Rb2AuPuO6 (I4/mmm)
functional: r2SCAN shifted to the HSE06 gap
calculated onset above band gap: 0.05 eV
onset of direct absorption at 10 per μm: 2.24 eV
direct absorption at 589 nm: 2.0 per μm
efficiency of an ideal solar cell 0.5 μm thick by direct absorption: 23.3 %

YFeSbO6 (P312)
functional: r2SCAN+U shifted to the HSE06 gap
calculated onset above band gap: 0.14 eV
onset of direct absorption at 10 per μm: 2.09 eV
direct absorption at 589 nm: 13 per μm
efficiency of an ideal solar cell 0.5 μm thick by direct absorption: 18.5 %

Ga$_2$SeS$_2$ (Imm2)
functional: r2SCAN shifted to the HSE06 gap
calculated onset above band gap: 0.54 eV
onset of direct absorption at 10 per μm: 3.94 eV
direct absorption at 589 nm: 0.83 per μm
efficiency of an ideal solar cell 0.5 μm thick by direct absorption: 15.0 %

Tl$_2$RuBr$_6$ (C2/m)
functional: r2SCAN+rVV10 shifted to the HSE06 gap
calculated onset above band gap: 0.20 eV
onset of direct absorption at 10 per μm: 2.20 eV
direct absorption at 589 nm: 4.2 per μm
efficiency of an ideal solar cell 0.5 μm thick by direct absorption: 22.9 %

BaHgGeSe$_4$ (Ama2)
functional: r2SCAN+rVV10 shifted to the HSE06 gap
calculated onset above band gap: 0.52 eV
onset of direct absorption at 10 per μm: 3.04 eV
direct absorption at 589 nm: 0.00 per μm
efficiency of an ideal solar cell 0.5 μm thick by direct absorption: 9.7 %

LaAsTe (Pnma)
functional: r2SCAN+rVV10 shifted to the HSE06 gap
calculated onset above band gap: 0.07 eV
onset of direct absorption at 10 per μm: 1.62 eV
direct absorption at 589 nm: 25 per μm
efficiency of an ideal solar cell 0.5 μm thick by direct absorption: 11.2 %

MnF3 (P321)
functional: r2SCAN+U shifted to the HSE06 gap
calculated onset above band gap: 0.02 eV
onset of direct absorption at 10 per μm: 3.16 eV
direct absorption at 589 nm: 0.00 per μm
efficiency of an ideal solar cell 0.5 μm thick by direct absorption: 8.4 %

BiTeI (P3m1)
functional: r2SCAN+rVV10 shifted to the HSE06 gap
calculated onset above band gap: 0.08 eV
onset of direct absorption at 10 per μm: 2.21 eV
direct absorption at 589 nm: 8.0 per μm
efficiency of an ideal solar cell 0.5 μm thick by direct absorption: 26.1 %

In$_2$Te$_2$S (Imm2)
functional: r2SCAN+rVV10 shifted to the HSE06 gap
calculated onset above band gap: 0.06 eV
onset of direct absorption at 10 per μm: 2.50 eV
direct absorption at 589 nm: 2.7 per μm
efficiency of an ideal solar cell 0.5 μm thick by direct absorption: 23.9 %

GdAuOSe (Cmme)
functional: r2SCAN shifted to the HSE06 gap
calculated onset above band gap: 0.57 eV
onset of direct absorption at 10 per μm: 2.30 eV
direct absorption at 589 nm: 3.3 per μm
efficiency of an ideal solar cell 0.5 μm thick by direct absorption: 20.0 %

Bi$_2$Se$_2$S (R-3m)
functional: r2SCAN+rVV10 shifted to the HSE06 gap
calculated onset above band gap: 0.46 eV
onset of direct absorption at 10 per μm: 2.04 eV
direct absorption at 589 nm: 13 per μm
efficiency of an ideal solar cell 0.5 μm thick by direct absorption: 19.6 %

RbMnBr$_4$ (C2/c)
functional: r2SCAN+U+rVV10 shifted to the HSE06 gap
calculated onset above band gap: 0.30 eV
onset of direct absorption at 10 per μm: 1.09 eV
direct absorption at 589 nm: 20 per μm
efficiency of an ideal solar cell 0.5 μm thick by direct absorption: 19.1 %

CaLaPTe (R3m)
functional: r2SCAN+rVV10 shifted to the HSE06 gap
calculated onset above band gap: 0.71 eV
onset of direct absorption at 10 per μm: 2.23 eV
direct absorption at 589 nm: 4.1 per μm
efficiency of an ideal solar cell 0.5 μm thick by direct absorption: 12.6 %

C$_{14}$H$_{17}$N$_3$S (P-1)
functional: r2SCAN+rVV10 shifted to the HSE06 gap
calculated onset above band gap: 0.01 eV
onset of direct absorption at 10 per μm: 2.43 eV
direct absorption at 589 nm: 0.00 per μm
efficiency of an ideal solar cell 0.5 μm thick by direct absorption: 13.7 %

Cs$_2$SiTe$_4$ (C2/m)
functional: r2SCAN+rVV10 shifted to the HSE06 gap
calculated onset above band gap: 0.45 eV
onset of direct absorption at 10 per μm: 2.65 eV
direct absorption at 589 nm: 0.35 per μm
efficiency of an ideal solar cell 0.5 μm thick by direct absorption: 14.3 %

Li2CuPa2S6 (C2/m)
functional: r2SCAN shifted to the HSE06 gap
calculated onset above band gap: 0.02 eV
onset of direct absorption at 10 per μm: 1.41 eV
direct absorption at 589 nm: 5.0 per μm
efficiency of an ideal solar cell 0.5 μm thick by direct absorption: 32.4 %